Task: estimate the r2SCAN ΔSCF on r2SCAN+rVV10 geometries result for a C atom (in C10H10Y; bonded to H, 2 C and Y; one of 10 alike) of the adsorbed product of the step O-H* + YCp3 → O-Y(C5H5)2* + CpH on (101) surface of α-cristobalite SiO2 with a single-silanol density of 4.9 nm⁻² (coverage 0.61 per nm²) (remark: not checked against measurements; the product may have lower forms).
Answer: core-level C 1s binding-energy shift (relative to C bonded to H, 2 C and Y in gaseous YCp3) -0.32 eV, initial-state part of the C 1s shift (relative to C bonded to H, 2 C and Y in gaseous YCp3) 0.12 eV and final-state (screening) part of the C 1s shift (relative to C bonded to H, 2 C and Y in gaseous YCp3) -0.44 eV

Q: What does LAK on r2SCAN geometries give for an O atom (bonded to 2 In and 1 Ga at 1.84 to 2.30 Å) in amorphous InGaO_x (In/Ga = 1/2) (defect-free, quenched sample 4) (remark: such values missed their lab check; a learned potential made the glass)?
A: The electric quadrupole coupling constant C_Q of the O-17 nucleus is -3.66 MHz.

Q: What does rev-vdW-DF2 give for the band of the symmetric Si-B stretch of BH2 bonded to two Si (one mode per cell) at the reacting site after the step B2H6(g) → BH3* + BH3(g) (at the two atoms of one dimer (bare Si and bare Si)) on otherwise H-terminated Si(001)-2×1 (2.4 nm² cell) (remark: not checked against measurements; the product may have lower forms)?
A: The IR intensity per cell with the field normal to the surface is 0.3 km/mol.

Q: What does ωB97M-V//ωB97X-D3(BJ) give for the gas-phase dissociative electron attachment e⁻ + MgCp2(OH2) → MgCp(OH2)⁻ (as loosely held pieces) + Cp (remark: not checked against measurements)?
A: The thermodynamic threshold (T = 0 K) is 2.44 eV.

Q: What does DD-RSH-CAM give for In-site W (W_In) in ordered In0.25Al0.75As [P-43m] (an ordered alloy)?
A: The PL FWHM (300 K, hole capture, initial charge 0) is 0.25 eV.

Q: What does PBE0-D3(BJ)//ωB97X-D3(BJ) give for the gas-phase ligand exchange WO2Cl2 + (CH3)2NNH2 → WO2(CH3N(CH3)NH)Cl + HCl (remark: the same calculation in ωB97M-V missed its lab check on activation energies)?
A: The ΔH‡ (298 K, singlet path, vs. separated reactants) is 1.1 kJ mol⁻¹.

Task: estimate the HSE06-D3(BJ)//r2SCAN+rVV10 result for the reaction GeCl3* + H* → GeCl2* + HCl(g) (elimination from an adsorbed fragment; the group's Cl leaves with the other site's H) at two bonded surface atoms (Ge-GeCl3 and Ge-H) on Ge(110) surface with all other surface sites capped by H (1.36 nm² cell) (remark: not checked against measurements).
Answer: activation energy barrier (Ea) 1.90 eV, reverse activation energy from the adsorbed products 0.00 eV and overall energy barrier including desorption (largest rise from any state to a later one) 2.20 eV

Task: estimate the r2SCAN+rVV10 on rescaled rev-vdW-DF2 geometries result for a single Sc_Rh defect on a site 2.2 Å under the stepped (211) surface of Rh (remark: the same calculation in rev-vdW-DF2 missed its lab check on pure metals; the slab may have a lower magnetic state).
Answer: Sc-for-Rh substitution energy vs. solid scandium and rhodium -2.54 eV and segregation energy E_seg with respect to the same type of site at a depth of 4.5 Å (negative if this site is favoured) -0.59 eV